First-principles data

the study of doping limits (r2SCAN, against HSE06's band edges) run on olivine-type magnesium thioaluminate finished: CBM energy minus n-type Fermi-level pinning energy = 0.83 eV, Fermi-level limit for hole doping, measured upward from the top of the valence band = 0.91 eV, larger of the n-type and p-type doping limits = 0.91 eV
the study of doping limits (r2SCAN, against HSE06's band edges) run on triclinic Zn3(AsO4)2·4H2O (space group P-1) finished: CBM energy minus n-type Fermi-level pinning energy = 0.90 eV, Fermi-level limit for hole doping, measured upward from the top of the valence band = 1.95 eV
the study of doping limits (r2SCAN, against HSE06's band edges) run on Ag2BeGeS4 (space group I-4) finished: CBM energy minus n-type Fermi-level pinning energy = 0.968 eV, Fermi-level limit for hole doping, measured upward from the top of the valence band = 0.28 eV
the study of doping limits (r2SCAN, against HSE06's band edges) run on monoclinic Cu2Ga2Te3S (space group C2) finished: CBM energy minus n-type Fermi-level pinning energy = 0.59 eV, Fermi-level limit for hole doping, measured upward from the top of the valence band = -0.28 eV, larger of the n-type and p-type doping limits = 0.59 eV
the study of doping limits (r2SCAN+rVV10, against HSE06's band edges) run on monoclinic gallium(II) telluride (space group C2/m) finished: CBM energy minus n-type Fermi-level pinning energy = 0.08 eV, Fermi-level limit for hole doping, measured upward from the top of the valence band = -0.69 eV
the study of doping limits (r2SCAN, against HSE06's band edges) run on triclinic BGGS (space group P1) finished: CBM energy minus n-type Fermi-level pinning energy = 1.546 eV, Fermi-level limit for hole doping, measured upward from the top of the valence band = 1.26 eV
the study of doping limits (r2SCAN+rVV10, against HSE06's band edges) run on Cs2Zn3S4 (space group Ibam) finished: CBM energy minus n-type Fermi-level pinning energy = 0.97 eV, Fermi-level limit for hole doping, measured upward from the top of the valence band = 0.57 eV, larger of the n-type and p-type doping limits = 0.97 eV
the study of doping limits (r2SCAN+rVV10, against HSE06's band edges) run on monoclinic Y4N2Te2S (space group C2/m) finished: CBM energy minus n-type Fermi-level pinning energy = -1.07 eV, Fermi-level limit for hole doping, measured upward from the top of the valence band = 0.58 eV, lower of the n-type and p-type doping limits = -1.07 eV
the study of doping limits (r2SCAN, against HSE06's band edges) run on tetragonal Ga2GeSe (space group I-42d) finished: CBM energy minus n-type Fermi-level pinning energy = 0.15 eV, Fermi-level limit for hole doping, measured upward from the top of the valence band = 0.14 eV, lower of the n-type and p-type doping limits = 0.14 eV
the study of doping limits (r2SCAN+rVV10, against HSE06's band edges) run on Ca5In2Sb6 (space group Pbam) finished: CBM energy minus n-type Fermi-level pinning energy = -0.32 eV, Fermi-level limit for hole doping, measured upward from the top of the valence band = -0.57 eV
the study of doping limits (r2SCAN+rVV10, against HSE06's band edges) run on orthorhombic CsSmCdTe3 (space group Cmcm) finished: CBM energy minus n-type Fermi-level pinning energy = 0.29 eV, Fermi-level limit for hole doping, measured upward from the top of the valence band = -0.08 eV, larger of the n-type and p-type doping limits = 0.29 eV
the study of doping limits (r2SCAN, against HSE06's band edges) run on cubic barium monoxide (space group F-43m) finished: CBM energy minus n-type Fermi-level pinning energy = -0.99 eV, Fermi-level limit for hole doping, measured upward from the top of the valence band = -0.07 eV
the study of doping limits (r2SCAN+rVV10, against HSE06's band edges) run on defect chalcopyrite zinc aluminum selenide finished: CBM energy minus n-type Fermi-level pinning energy = 0.49 eV, Fermi-level limit for hole doping, measured upward from the top of the valence band = 0.86 eV
the study of doping limits (r2SCAN+rVV10, against HSE06's band edges) run on HgCdTeSe (space group R3m) finished: CBM energy minus n-type Fermi-level pinning energy = -0.43 eV, Fermi-level limit for hole doping, measured upward from the top of the valence band = -0.45 eV
the study of doping limits (r2SCAN, against HSE06's band edges) run on tetragonal Li2CaGeSe4 (space group I-42m) finished: CBM energy minus n-type Fermi-level pinning energy = 0.71 eV
the study of doping limits (r2SCAN, against HSE06's band edges) run on rhombohedral CdAlSbTe (space group R3m) finished: CBM energy minus n-type Fermi-level pinning energy = 0.269 eV, Fermi-level limit for hole doping, measured upward from the top of the valence band = 0.26 eV